HSE06-D3//r2SCAN+rVV10 predicts that CH<sub>4</sub> on aminated m-HfO<sub>2</sub>(001) with 3.8 nm⁻² of bridging NH<sub>2</sub> and 3.8 nm⁻² of bridging OH (coverage 0.95 per nm², intact) (remark: not checked against measurements; the surface is metastable, as it has a lower form) has an electronic adsorption energy ΔE<sub>ads</sub>, exothermic negative of -0.25 eV.
rev-vdW-DF2//r2SCAN+rVV10 gives PhSH adsorbed on Si(100)-(2×1), with one H on each dimer atom (coverage 0.85 per nm², intact) (remark: not checked against measurements) an electronic adsorption energy ΔE<sub>ads</sub>, exothermic negative of -0.40 eV.
r2SCAN+rVV10 predicts that PhSH adsorbed on amorphous SiO2 with 4.1 OH per nm² (coverage 0.69 per nm², intact) (remark: this method missed its lab check; one small patch, and a learned potential made the glass; the surface is metastable, as it has a lower form) has an electronic adsorption energy ΔE<sub>ads</sub>, exothermic negative of -0.94 eV.
rev-vdW-DF2//r2SCAN+rVV10 gives AlMeCl2 adsorbed on a free monolayer of MoS2 (coverage 0.72 per nm², intact) (remark: not checked against measurements; counts from the monomer, though the vapour can be largely dimers) an electronic adsorption energy ΔE<sub>ads</sub>, exothermic negative of -0.61 eV.
RPBE//rev-vdW-DF2 predicts that MoO<sub>2</sub>_ad on the Si termination of tetragonal MoSi<sub>2</sub>(112) already bearing O adatoms at an areal density of 12.1 nm⁻² (1.24 nm² cell) (remark: the same calculation in rev-vdW-DF2 missed its lab check on clean surfaces; the surface itself rearranges; the layer rearranges into a higher form than its reference, and a lower one may exist; the layer has a lower arrangement that the search missed; may include a further rebuilding of the surface) has an adsorbate binding energy (negative = attractive) of -3.21 eV and an adsorption energy penalty vs. the clean surface (positive = weaker binding) of 1.80 eV.
RPBE-D3//r2SCAN+rVV10 gives atomic H adsorbed on Ge(100)-(2×1), with one SH and one H on each dimer, and every SH on the same side of the row (coverage 0.78 per nm²) (remark: not checked against measurements; a bond of the surface opens) an electronic adsorption energy ΔE<sub>ads</sub>, exothermic negative of -1.56 eV and an adsorption energy using one-half the total energy of free H<sub>2</sub> as the zero of 0.73 eV.
rev-vdW-DF2 gives Ru(EtCp)2 adsorbed on bare RuAl(110) (coverage 1.00 per nm², intact) (remark: the same calculation in r2SCAN+rVV10 missed its lab check; partly dissociated, with a bond stretched by over 18%; at best metastable, as a reacted form is lower in r2SCAN+rVV10) an electronic adsorption energy ΔE<sub>ads</sub>, exothermic negative of -1.62 eV.
r2SCAN+rVV10 gives N<sub>2</sub>H<sub>4</sub> adsorbed on 4H-SiC(0001) with monolayer OH termination of the top Si atoms (coverage 1.02 per nm², intact) (remark: not checked against measurements; an idealized termination) an electronic adsorption energy ΔE<sub>ads</sub>, exothermic negative of -0.61 eV.
r2SCAN+rVV10 predicts that TaF<sub>5</sub>/Ir(111), clean surface (coverage 0.98 per nm², intact) (remark: this method missed its lab check; counts from the monomer, though the vapour can be largely dimers) has an electronic adsorption energy ΔE<sub>ads</sub>, exothermic negative of -0.96 eV.
ωB97M-V//r2SCAN+rVV10 gives CF<sub>4</sub> on bare tetragonal rutile SnO<sub>2</sub>(110) (coverage 0.78 per nm², intact) (remark: not checked against measurements; depends on the slab's thickness) an electronic adsorption energy ΔE<sub>ads</sub>, exothermic negative of -0.48 eV.
r2SCAN+rVV10 gives Hf(NEtMe)4 adsorbed on bare AlN(10-10) (coverage 0.59 per nm², intact) (remark: not checked against measurements; partly dissociated, with a bond stretched by over 18%; at best metastable, as a reacted form is lower in r2SCAN+rVV10) an electronic adsorption energy ΔE<sub>ads</sub>, exothermic negative of -5.41 eV.
r2SCAN+rVV10 gives CO/a-InGaZnO<sub>4</sub> with 6.9 surface OH groups per nm² (coverage 0.86 per nm², intact) (remark: not checked against measurements; one small patch, and a learned potential made the glass; the surface is metastable, as it has a lower form; at best metastable, as a reacted form is lower in r2SCAN+rVV10; a bond of the surface opens) an electronic adsorption energy ΔE<sub>ads</sub>, exothermic negative of -0.48 eV.
HSE06-D3//r2SCAN+rVV10 gives H2S adsorbed on GaN(10-10), with one F on each top Ga and one H on each top N (coverage 1.01 per nm², intact) (remark: not checked against measurements) an electronic adsorption energy ΔE<sub>ads</sub>, exothermic negative of -0.55 eV.
rev-vdW-DF2 gives TiCpCl3 adsorbed on N/Ti-terminated TiN(100) (remark: this method missed its lab check) an adsorbate binding energy (negative = attractive) of -1.91 eV and a formation energy relative to Ti(s), CH<sub>4</sub>(g), HCl(g) and H<sub>2</sub>(g) of -0.77 eV.
rev-vdW-DF2 gives HNMe2 adsorbed on Ru(0001), with a quarter layer of O in hcp hollows (2×2) (coverage 0.99 per nm², intact) (remark: not checked against measurements) an electronic adsorption energy ΔE<sub>ads</sub>, exothermic negative of -1.49 eV.
r2SCAN+rVV10 predicts that bis(N,N'-diisopropylacetamidinato)magnesium adsorbed on hydroxylated α-Al2O3(0001), with 15.3 bridging OH per nm² (coverage 0.73 per nm², intact) (remark: not checked against measurements) has an electronic adsorption energy ΔE<sub>ads</sub>, exothermic negative of -1.65 eV.
RPA@PBEsol//r2SCAN+rVV10 gives AlMe2Cl adsorbed on hydroxylated anatase TiO2(001), with 4.7 terminal OH per nm² (coverage 0.78 per nm², intact) (remark: not checked against measurements; the real surface's reconstruction is left out; counts from the monomer, though the vapour can be largely dimers; at best metastable, as a reacted form is lower in r2SCAN+rVV10) an electronic adsorption energy ΔE<sub>ads</sub>, exothermic negative of -1.50 eV.
RPBE//rev-vdW-DF2 predicts that Ti(C<sub>6</sub>H<sub>6</sub>)<sub>2</sub> on Si-precovered (17.6 nm⁻²), Si-terminated C54-TiSi<sub>2</sub>(111) (1.82 nm² cell) (remark: the same calculation in rev-vdW-DF2 missed its lab check on clean surfaces; the layer is metastable) has an adsorbate binding energy (negative = attractive) of 0.13 eV and an adsorption energy penalty vs. the clean surface (positive = weaker binding) of -0.11 eV.
rev-vdW-DF2 gives Ni(tmeda)Cl2 adsorbed on Ni/Si-terminated NiSi(111) precovered with 2.6 Si per nm² (1.54 nm² cell, tmeda: tetramethylethylenediamine) (remark: this method missed its lab check on clean surfaces; an adsorbed state may be short-lived) an adsorbate binding energy (negative = attractive) of -1.90 eV.
optB88-vdW//rev-vdW-DF2 predicts that SiCl4 adsorbed on Rh(111) (remark: the same calculation in rev-vdW-DF2 missed its lab check) has an adsorbate binding energy (negative = attractive) of -0.65 eV and a formation energy referenced to gas-phase HCl, SiH<sub>4</sub> and H<sub>2</sub> of -3.91 eV.
rev-vdW-DF2 predicts that SiH3OCH(CH2N(CH3)2)(CH3) adsorbed on Ni(111) (remark: this method missed its lab check) has an adsorbate binding energy (negative = attractive) of -0.79 eV and an E<sub>f</sub> vs. CH<sub>4</sub>(g), NH<sub>3</sub>(g), H<sub>2</sub>O(g), SiH<sub>4</sub>(g) and H<sub>2</sub>(g) of 3.04 eV.
rev-vdW-DF2 gives O<sub>2</sub>/Cu(111), clean surface (coverage 1.14 per nm², intact) (remark: the same calculation in r2SCAN+rVV10 missed its lab check) an electronic adsorption energy ΔE<sub>ads</sub>, exothermic negative of -0.99 eV.
vdW-DF2 predicts that C2H2 adsorbed on bare Co(0001) (coverage 1.19 per nm², intact) (remark: the same calculation in r2SCAN+rVV10 missed its lab check) has an electronic adsorption energy ΔE<sub>ads</sub>, exothermic negative of -1.56 eV.
r2SCAN+rVV10//rev-vdW-DF2 gives SiH<sub>2</sub>Br<sub>2</sub>(ads) on NbSi<sub>2</sub>(10-12) with Si termination (remark: the same calculation in rev-vdW-DF2 missed its lab check; some starts fell apart, so it may be short-lived) an adsorbate binding energy (negative = attractive) of -1.04 eV and a formation energy referenced to gas-phase HBr, SiH<sub>4</sub> and H<sub>2</sub> of -2.63 eV.